DFT results

Q: What does HSE give for Ag3B5O9 (space group C2)?
A: The calculated least direct gap is 3.82 eV, the density is 4.53 g/cm³ and the energy above competing phases is 19 meV/atom.

Q: What does r²SCAN give for InSn4 (space group P6/mmm, no. 191)?
A: The density is 7.17 g/cm³, the energy above competing phases is 104 meV/atom, the cohesive energy is 2.98 eV/atom and the states at Fermi level is 0.49 per eV per atom.

Task: estimate the r²SCAN result for the (10-13) surface of YNbB4 (space group P6/mmm, no. 191).
Answer: work function 3.1 eV

Task: estimate the r2SCAN+rVV10 result for the (11-20) surface of TiTa2 (space group P-3m1).
Answer: work function 4.8 eV